At the r2SCAN-D4//ωB97X-D3(BJ) level, the gas-phase dissociative ionization e⁻ + Ta(OMe) → Ta + OCH3⁺ (rearranged) + 2 e⁻ (remark: not checked against measurements; includes a large, rough spin-orbit shift; an atom's spin-orbit lowering may be too small) shows a thermodynamic energy threshold E$_{thr}$ at 0 K of 11.73 eV.

According to r2SCAN-D4//ωB97X-D3(BJ), the gas-phase ion-pair formation e⁻ + PH2(OMe) → PH(OMe)⁺ + H⁻ + e⁻ (remark: not checked against measurements) has a thermodynamic energy threshold E$_{thr}$ at 0 K of 10.52 eV.

According to ωB97M-V//ωB97X-D3(BJ), the gas-phase ion-pair formation e⁻ + IrCp(CO)(NMe3) → IrCp(NMe3)⁻ (rearranged) + CO⁺ + e⁻ (remark: not checked against measurements) has a thermodynamic energy threshold E$_{thr}$ at 0 K of 16.83 eV.

At the CCSD(T)//ωB97X-D3(BJ) level, the gas-phase ion-pair formation e⁻ + CrH → Cr⁺ + H⁻ + e⁻ (remark: not checked against measurements) shows a thermodynamic energy threshold E$_{thr}$ at 0 K of 8.28 eV.

At the CCSD(T)//ωB97X-D3(BJ) level, the gas-phase dissociative electron attachment e⁻ + HOCO → C(OH) + O⁻ (parent molecule: hydroxyformyl radical) (remark: not checked against measurements) shows a thermodynamic energy threshold E$_{thr}$ at 0 K of 5.12 eV.

At the r2SCAN-D4//ωB97X-D3(BJ) level, the gas-phase dissociative electron attachment e⁻ + IrCp(CO)(PMe3) → Ir(CO)(PMe3) + Cp⁻ (remark: not checked against measurements) shows a thermodynamic energy threshold E$_{thr}$ at 0 K of 2.22 eV.

According to ωB97M-V//ωB97X-D3(BJ), the gas-phase DEA reaction CoCl(NH$_2$) + e⁻ → Co(NH$_2$)⁻ + Cl (remark: not checked against measurements) has a thermodynamic energy threshold E$_{thr}$ at 0 K of 3.60 eV.

According to PBE0-D3(BJ)//ωB97X-D3(BJ), the gas-phase dissociative electron attachment e⁻ + Hf(tBu)Cl3 → Hf(tBu)Cl2⁻ + Cl (remark: not checked against measurements) has a thermodynamic energy threshold E$_{thr}$ at 0 K of 4.56 eV.

At the CCSD(T)//ωB97X-D3(BJ) level, the gas-phase dissociative electron attachment e⁻ + Al(vinyl)Cl2 → AlCl2 + C2H3⁻ (remark: not checked against measurements) shows a thermodynamic energy threshold E$_{thr}$ at 0 K of 3.28 eV.

According to CCSD(T)//ωB97X-D3(BJ), the gas-phase electron-impact dissociative ionization VBr + e⁻ → V⁺ + Br + 2e⁻ (remark: not checked against measurements; includes a large, rough spin-orbit shift) has a thermodynamic energy threshold E$_{thr}$ at 0 K of 10.41 eV.

At the B2GP-PLYP-D3(BJ)//ωB97X-D3(BJ) level, ion-pair dissociation of gaseous S(OH) into S⁺ and OH⁻ by electron impact (remark: not checked against measurements) shows a thermodynamic energy threshold E$_{thr}$ at 0 K of 11.71 eV.

According to CCSD(T)//ωB97X-D3(BJ), the gas-phase dissociative ionization e⁻ + ScCl2(OEt) → ScCl2⁺ + OEt + 2 e⁻ (remark: not checked against measurements; a structure keeps a stray imaginary mode) has a thermodynamic energy threshold E$_{thr}$ at 0 K of 12.45 eV.